Simulation summary

r2SCAN+rVV10 run on MgFeGe (P4/nmm) finished: calculated density = 5.33 g cm⁻³, energy above the lowest-energy combination of other phases = 47 meV atom⁻¹, energy of cohesion = 3.77 eV per atom, DOS at E_F = 0.41 per eV per atom
PBE run on SrSn2 (Fd-3m, cubic) finished: calculated density = 1.91 g cm⁻³, energy above the lowest-energy combination of other phases = 352 meV atom⁻¹, energy of cohesion = 2.81 eV per atom